First-principles data

transition-state theory on r2SCAN+rVV10 predicts that the reaction SnCl4 → SnCl3* + Cl* on amorphous Al2O3 with 7.2×10¹⁴ OH/cm² (cell footprint 1.11 nm², gas pressure set to 10 Pa) (remark: this method missed its lab check on sticking probabilities; one patch of a glass that a learned potential made; other bonds change too; the slab has a lower form; with estimated vibrations) has a log10 of the prefactor of the reaction from the adsorbed state in s⁻¹ (250 °C) of 11.5 and a log10 of the rate constant of the reaction from the adsorbed state in s⁻¹ (250 °C) of 6.2.
HSE06 on r2SCAN+rVV10 geometries predicts that wurtzite AlN alloyed with Cr at 25% of the cation sites (fully relaxed, one Al36Cr12N48 SQS, uniform switching through the layered hexagonal (P6_3/mmc) structure) (remark: a structure has almost no gap, so the k-mesh may be too coarse; an electronic state is unsure) has a calculated band gap (at the transition state) of 1.6 eV.
optB88-vdW//rev-vdW-DF2 predicts that scission of surface-bound Mo(C6H6)(CO) into surface-bound Mo(CO) and C6H6 on Mo(110) predosed with O to 8.0 atoms/nm² (periodic surface cell of 1.12 square nanometres) (remark: the same calculation in rev-vdW-DF2 missed its lab check on clean surfaces' barriers; the layer rearranges into a higher form than its reference, and a lower one may exist; the barrier may be too high, as the path starts above the reactants' lowest state; only an estimate, as no saddle converged) has an activation barrier from the adsorbed reactant of 1.99 eV and a reverse activation barrier from the separately adsorbed products of 1.29 eV.
DD-PBE0 on HSE06 geometries gives N on C's site next to a vacancy of Si in 3C-SiC in F-43m (3C polytype, charge 0, spin 3/2, about C3v symmetry) (remark: a state with opposed spins is lower; not HSE06's ground state) a net spin on all the C atoms of 2.77 electrons, a net spin on all the N atoms of 0.07 electrons and a net spin on all the Si atoms of 0.17 electrons.
HSE06 on r2SCAN geometries predicts that an O atom (bonded to 2 In and 1 Ga; 3.03 Å from the defect) at an O vacancy (charge 0; the missing O was bonded to 1 In and 2 Ga; nearest metals Ga at 1.5 Å, Ga at 1.7 Å, In at 2.4 Å, In at 3.2 Å and Ga at 3.6 Å) in amorphous InGaZnO4 (cooled at 3 K/ps) (remark: such values missed their lab check; a learned potential made the glass) has a quadrupole coupling C_Q of ¹⁷O of 4.87 MHz.
optB88-vdW//r2SCAN+rVV10 gives the reaction O-H* + MoO2Cl2 → O-MoO2Cl* + HCl at a full inhibitor layer of aniline (bound by aniline + OH* → C6H6N* + H2O; 4.2 per nm²), less one molecule per cell, on amorphous HfO2 with 6.7×10¹⁴ OH/cm² (1.19 nm² periodic slab model) (remark: not checked against measurements; a higher saddle may lie on the way; one patch of a glass that a learned potential made) a transition-state energy (relative to the separated reactants) of -0.09 eV, an activation barrier (from the adsorbed state) of 1.05 eV and a shift of the transition-state energy by the inhibitor (inhibited less uninhibited surface, each at its best site) of 0.87 eV.
rev-vdW-DF2 on r2SCAN+rVV10 geometries predicts that single Ni atom on freestanding graphene with a divacancy reconstructed into three pentagons and three heptagons (remark: the same calculation in r2SCAN+rVV10 missed its lab check) has a binding energy (at its deepest site, against the free atom, positive if bound) of 2.39 eV, an energy relative to the free atom (at the transition state for passing through) of 0.06 eV, an energy relative to an adatom on the pristine sheet (at its deepest site) of -0.88 eV and an energy relative to an adatom on the pristine sheet (at the transition state for passing through) of 1.57 eV.
DFT-r2SCAN predicts that titanium on the indium site with added hydrogen near the interface of a-Al2O3 on a-In3GaZn2O8 (2.3 Å from interface 1 on the amorphous In3GaZn2O8 side) (remark: one site in one model; this method missed its lab check) has a O-H bond length (charge state +2) of 0.973 Å, a harmonic O-H stretch wavenumber (charge state +2) of 3630 cm-1, an anharmonic O-H stretch wavenumber (charge state +2) of 3439 cm-1, a harmonic O-D stretch wavenumber (charge state +2) of 2642 cm-1 and an anharmonic O-D stretch wavenumber (charge state +2) of 2541 cm-1.
harmonic transition-state theory on r2SCAN+rVV10//rev-vdW-DF2 gives *SiH3OCH(CH3)2 → *SiH2OCH(CH3)2 + *H on C54-TiSi2(111) (Si-terminated) (remark: the same calculation in rev-vdW-DF2 missed its lab check on barriers) a log10 of the forward rate constant in s⁻¹ (200 °C) of 11.5, a log10 of the forward rate constant in s⁻¹ (300 °C) of 11.6, a log10 of the forward rate constant in s⁻¹ (400 °C) of 11.7, a log10 of the backward rate constant in s⁻¹ (300 °C, per site at unit coverages) of 7.4 and a log10 of the reaction probability per collision from the gas (300 °C) of -0.2.
ωB97M-V//ωB97X-D3(BJ) predicts that the gas-phase dissociative electron attachment e⁻ + GeH3(SMe) → GeH2(SMe) + H⁻ (remark: not checked against measurements) has a thermochemical threshold energy at 0 K of 2.63 eV.
r2SCAN+rVV10 gives polar orthorhombic (Pca21) HfO2 with Te on 3.12% of the cation sites (zero stress, single Hf31TeO64 SQS, lowest-energy unconstrained switching path found, 32 f.u. reversed) (remark: not checked against measurements) a switching barrier of 64.9 meV per formula unit.
DFT-r2SCAN predicts that BAs in F-43m (in tension along [110], other stresses relaxed) has a volume change (at 15% tensile strain) of 10.6 %, a volume change (at 17.5% tensile strain) of 12.2 %, a volume change (at 20% tensile strain) of 13.5 %, a volume change (at 22.5% tensile strain) of 14.9 %, a volume change (at 25% tensile strain) of 16.0 % and a volume change (at 27.5% tensile strain) of 16.9 %.
DFT-r2SCAN predicts that a Zn atom (bonded to 4 O; 3.63 Å from the defect) at an O vacancy holding one H (charge +1; as H on metal; the missing O was bonded to 1 In, 2 Ga and 1 Zn; nearest metals Ga at 1.8 Å, Ga at 2.1 Å, In at 2.2 Å, Zn at 2.4 Å and Zn at 3.6 Å) in amorphous In-Ga-Zn oxide (In:Ga:Zn = 1:2:1) (remark: such values missed their lab check; a learned potential made the glass) has a quadrupole coupling C_Q of ⁶⁷Zn of -22.5 MHz and a field-gradient asymmetry η of 0.55.
harmonic transition-state theory on optB88-vdW//rev-vdW-DF2 gives the reaction Ru(acac)3* → Ru(acac)2* + acac* on Al-terminated RuAl(100) precovered with 1.2 acac per nm² (1.61 nm² cell, acac: acetylacetonate) (remark: the same calculation in rev-vdW-DF2 missed its lab check on clean surfaces' barriers; the path may rise further; any barrier to entering the layer is left out; only an estimate, as no saddle converged; may be too fast, as any rise to the separated fragments isn't counted) a log10 of the reaction probability per collision from the gas (300 °C, if the layer doesn't block it) of 0.0.
B2GP-PLYP-D3(BJ)//ωB97X-D3(BJ) predicts that the electron-impact fragmentation of SiH(NH2) gas into the cation Si(NH2)⁺ and the atomic anion H⁻ (remark: not checked against measurements) has a thermochemical threshold energy at 0 K of 9.39 eV.
ωB97M-V/SMD//B3LYP-D4 with 12 explicit outer waters and a learned potential's vibrations predicts that the aqueous conversion of [GeF3(OH)2]⁻ (trigonal bipyramidal, singlet) to [GeF3(OH)2(H2O)]⁻ (octahedral, singlet) (atom balance closed with H2O(liq)) (remark: not checked against measurements; unsure by about 10 kJ/mol) has a standard Gibbs energy change at 25 °C of 3.0 kJ/mol.